Calculated properties

Crystal & System & Theory & Remark & Result \\
\hline
amorphous InGaZnO₄ with a low mass density of 4.75 g cm⁻³ & O atom (bonded to 2 In and 1 Ga; 3.93 Å from the defect) at an O vacancy holding one H (charge +1; as H on metal; the missing O was bonded to 1 In and 2 Ga; nearest metals In at 2.0 Å, Ga at 2.7 Å, Ga at 2.9 Å, Zn at 3.2 Å and Zn at 3.3 Å) & r2SCAN & such values missed their lab check; a learned potential made the glass; includes a lasting rearrangement of the glass & electric quadrupole coupling constant C_Q of the O-17 nucleus 5.20 MHz; η (EFG) 0.31 \\
wurtzite ZnO & oxygen vacancy adjacent to zinc-site copper (V_O–Cu_Zn), in its lowest form at each charge & DD-r²SCAN & not checked against measurements & relaxation volume in charge state -1 with the Fermi level at the valence band maximum -11.3 Å^3; V_rel (q = -1, EF = CBM) -13.7 Å^3; strain derivative of the defect formation energy, dE_f/dε, for biaxial tension in the (001) plane, q = -1, EF at the VBM 140 meV/%; lowest slope of formation energy vs. tensile strain among defect orientations, uniaxial stress along [100], charge -1, Fermi level at the valence band maximum 29 meV/%; max. dE_f/dε over orientations (uniaxial stress ∥ [100], tensile ε > 0, q = -1, EF = E_VBM) 43 meV/% \\
amorphous In-Ga oxide (In:Ga = 1:1) & Ga atom (bonded to 4 O; 3.16 Å from the defect) at an O vacancy (charge +2; the missing O was bonded to 2 In and 1 Ga; nearest metals In at 2.1 Å, In at 2.7 Å, Ga at 3.0 Å, Ga at 3.1 Å and Ga at 3.2 Å) & r2SCAN & not checked against measurements; a learned potential made the glass; includes a lasting rearrangement of the glass; without the cell's charged background, about 0.2 eV higher per unit of positive charge; with the core hole its sign may differ & Ga 1s BE shift (initial state only) vs. mean Ga BE of the defect-free film -0.01 eV; Ga 1s binding energy shift without final-state effects, relative to the same atom in the absence of the defect -0.01 eV \\
bilayer of a-Al₂O₃ on top of a-InGaZn₄O₇ & Zn atom (bonded to 3 O at 1.86 to 1.95 Å; 3.1 Å from the defect's centre; 1.6 Å into the amorphous InGaZn4O7 from the interface) at an O vacancy with 2 N in place of 2 O beside it (charge +3; spin moment 1 μB; 1.3 Å into the amorphous Al2O3 from the interface) in a stack & HSE06 ΔSCF & atoms' shifts narrowly missed their lab check; one small model of the interface; the mean of any spin-split line; includes a wider rearrangement of the stack; atoms move off their sites & Zn 2p core-electron binding energy shift (ΔCEBE), zeroed at the interior average of the amorphous InGaZn₄O₇ film without the defect 1.29 eV \\